* Bi₂NiF₈, Pb_Bi in a sheet, 1 in every 6 substituted: LDA+U (remark: not the ground state) theoretical widest gap near the Fermi level 3.112 eV, theoretical gap between filled and empty levels 0.286 eV
* Chevrel phase Mo₆CeSe₈: PBE0 theoretical widest gap near the Fermi level 1.120 eV, theoretical gap between filled and empty levels 1.120 eV